r²SCAN run on Ga2Al3N4P (space group I-4m2), As substituting for N (next to 4 Al), 12.5% As finished: cell length a = 3.387 angstrom, c-axis length = 23.13 angstrom, mean dopant-site bond length (CN = 4) = 2.283 angstrom, relative change in volume per atom = 8.642 %
r²SCAN run on Ca6InO8 (space group Fm-3m), H_i^{×} defect, relative to the pure elements, supercell of 30 atoms finished: E_f = -2.54 eV
LDA+U run on CuAlF6 (space group R-3), (11-20) surface, film thickness 9.7 Å finished: largest on-site spin moment = 1.117 μB
LDA run on TiTaAlC (space group P-6m2) finished: density of electronic states g(E) within roughly 0.4 eV on either side of the Fermi level = 0.346 states/eV per atom